{"compound": "YCoC2", "space_group": "Amm2", "system": "r2SCAN structure, axes a < b < c", "method": "LAK", "product ρλ of resistivity and mean free path (constant mean free path, along a) [×10⁻¹⁶ Ω m²]": 20.9, "product ρλ of resistivity and mean free path (constant mean free path, along b) [×10⁻¹⁶ Ω m²]": 34.6, "product ρλ of resistivity and mean free path (constant mean free path, along c) [×10⁻¹⁶ Ω m²]": 35.8, "product ρλ of resistivity and mean free path (constant mean free path, from the conductivity's mean over directions) [×10⁻¹⁶ Ω m²]": 28.7}